First-principles data

r²SCAN predicts that Hf₅Sn₃Se [P6₃/mcm] has a CIELAB lightness L* of 75, a redness (a*) of 0.00, a yellowness (b*) of 3 and a C* of 3. r²SCAN gives face-centered cubic gadolinium a CIELAB lightness L* of 74, a redness (a*) of -1, a yellowness (b*) of 1 and a C* of 1. r²SCAN gives VWRu [P4/nmm] a CIELAB lightness L* of 84, a redness (a*) of 1, a yellowness (b*) of 1 and a C* of 2. r²SCAN predicts that CoPd₄Pt₄ [I4/mmm] has a CIELAB lightness L* of 87, a redness (a*) of 0.00, a yellowness (b*) of 3 and a C* of 3. r²SCAN predicts that Sr₂MgAu₄In₃ [P-4m2] has a CIELAB lightness L* of 86, a redness (a*) of 1, a yellowness (b*) of 3 and a C* of 3. r²SCAN predicts that Ag3Zn5 [Cmmm] has a CIELAB lightness L* of 90, a redness (a*) of 1, a yellowness (b*) of 1 and a C* of 1. r²SCAN predicts that SrCoZn [Imma] has a CIELAB lightness L* of 79, a redness (a*) of 0.00, a yellowness (b*) of 0.00 and a C* of 0.00. r²SCAN predicts that Y₃Zn₈Ga₃ [Immm] has a CIELAB lightness L* of 81, a redness (a*) of -1, a yellowness (b*) of 5 and a C* of 5.